According to DFT-LDA, Pb2SnZr3O9 (P4/mmm) (remark: doubtful) has a hole mass (harmonic mean over directions) of 0.465 m_e.
At the GGA-PBEsol level, monoclinic MnCdSe2 (Cm) (under biaxial strain of +1.6% in the (001) plane, other dimensions fixed) (remark: doubtful) shows a hole mass (harmonic mean over directions) of 0.392 m_e.
At the r²SCAN+D3(BJ) level, triclinic C4H8N10O8 (P-1) (remark: doubtful) shows a hole mass (harmonic mean over directions) of 6.802 m_e.
According to r²SCAN+D3(BJ), SrIn2O4 (I4/mmm) has a hole mass (harmonic mean over directions) of 1.649 m_e, a shear modulus (Hill average) of 56.96 GPa, a Young's modulus (Hill average) of 149.5 GPa, an elastic constant C11 of 226.4 GPa and an elastic constant C12 of 46.71 GPa.
At the r²SCAN level, Ba4Sb2S (I4/mmm) shows a hole mass (harmonic mean over directions) of 0.670 m_e.
According to GGA-PBEsol, cubic K3SeF (Pm-3m) has a hole mass (harmonic mean over directions) of 0.795 m_e, a shear modulus (Hill average) of 15.78 GPa, a Young's modulus (Hill average) of 39.16 GPa, an elastic constant C11 of 56.27 GPa and an elastic constant C12 of 9.60 GPa.
According to GGA-PBEsol, monoclinic ScLaNa2Te4 (P2/m) has a hole mass (harmonic mean over directions) of 0.363 m_e, a shear modulus (Hill average) of 17.92 GPa, a Young's modulus (Hill average) of 45.22 GPa, a Poisson's ratio (Hill average) of 0.261 and a longitudinal speed of sound in a polycrystal of 3.343 km/s.
According to DFT-LDA, rhombohedral CAtN (R3m) (remark: doubtful) has a hole mass (harmonic mean over directions) of 1.114 m_e.
At the GGA-PBEsol level, monoclinic NaIBr (Cm) (remark: doubtful) shows a hole mass (harmonic mean over directions) of 0.257 m_e.
According to MGGAC, CTe2 (Pnma) has a hole mass (harmonic mean over directions) of 0.800 m_e.
According to r²SCAN+rVV10, trigonal CdGeIn2O5 (P3m1) (at the lattice parameters of CdGeGa2O5) (remark: doubtful) has a hole mass (harmonic mean over directions) of 1.310 m_e.
According to GGA-PBEsol, monoclinic SnMgSb2O8 (C2/m) (remark: doubtful) has a hole mass (harmonic mean over directions) of 1.126 m_e.
According to r²SCAN+D3(BJ), C4H20B4Cl2N2O6 (P-1) (+2.4% uniaxial strain along [010]) (remark: doubtful) has a hole mass (harmonic mean over directions) of 6.433 m_e.
According to r²SCAN+D3(BJ), monoclinic CF2OS (P21/c) ((010) plane strained biaxially by -1.5%) (remark: doubtful) has a hole mass (harmonic mean over directions) of 3.348 m_e.
According to r²SCAN+D3(BJ), triclinic C5H4N2O3Se2 (P-1) (at 2 gigapascals) has a hole mass (harmonic mean over directions) of 1.921 m_e.
At the GGA-PBEsol level, Ca2BiTaO6 (Fm-3m) shows a hole mass (harmonic mean over directions) of 0.339 m_e.
According to GAM, InGaAl3Sb5 (Cm) (-0.8% biaxial strain in the (001) plane) (remark: doubtful: the gap is so narrow that the bands may be inverted) has a hole mass (harmonic mean over directions) of 0.064 m_e.
According to r²SCAN, rhombohedral YMg2PO6 (R3) (remark: doubtful) has a hole mass (harmonic mean over directions) of 5.899 m_e.
According to r²SCAN, Li2ZnGeS4 (I-42m) (remark: doubtful) has a hole mass (harmonic mean over directions) of 1.379 m_e.
At the HSE06+D3(BJ) level, triclinic C18H18Cl2N2O2 (P-1) (remark: doubtful) shows a hole mass (harmonic mean over directions) of 3.058 m_e.
At the MN15-L level, Zr3TiO8 (P-43m) shows a hole mass (harmonic mean over directions) of 2.279 m_e.
At the r²SCAN level, orthorhombic SnAg2SSe2 (Cmc21) (remark: doubtful: the gap is so narrow that the bands may be inverted) shows a hole mass (harmonic mean over directions) of 1.190 m_e.
According to HISS, cubic SnCeBa2O6 (Fm-3m) (remark: doubtful) has a hole mass (harmonic mean over directions) of 1.061 m_e.
According to r²SCAN+D3(BJ), monoclinic C10H6Tl2F4N4 (C2/m) (remark: doubtful) has a hole mass (harmonic mean over directions) of 2.444 m_e.
According to WC, tetragonal SnZnNa2Se4 (I-42m) (at 4 gigapascals) has a hole mass (harmonic mean over directions) of 0.514 m_e.
According to HSE, monoclinic GaAuNa2F6 (C2/m) (remark: doubtful) has a hole mass (harmonic mean over directions) of 5.859 m_e.
According to HSE, Lu4Sc2RhO12 (P1) (remark: doubtful) has a hole mass (harmonic mean over directions) of 1.338 m_e.
At the TASK level, trigonal AlFeNaH6 (P312) ((0001) plane strained biaxially by -1.5%) (remark: doubtful) shows a hole mass (harmonic mean over directions) of 6.898 m_e.
At the GGA-PBEsol level, Rb2LaInO4 (P2/m) shows a hole mass (harmonic mean over directions) of 1.417 m_e, a shear modulus (Hill average) of 37.75 GPa, a Young's modulus (Hill average) of 97.76 GPa, a Poisson's ratio (Hill average) of 0.295 and a longitudinal speed of sound in a polycrystal of 4.710 km/s.
At the GGA-PBEsol level, cubic NbHfBaNaO6 (F-43m) (remark: doubtful) shows a hole mass (harmonic mean over directions) of 1.456 m_e.
According to mTASK, orthorhombic PbCO3 (lead carbonate) (Pmmn) (remark: doubtful) has a hole mass (harmonic mean over directions) of 2.861 m_e.
At the r²SCAN level, Ta3NbO10 (Cm) (-0.8% biaxial strain in the (001) plane) (remark: doubtful) shows a hole mass (harmonic mean over directions) of 2.088 m_e.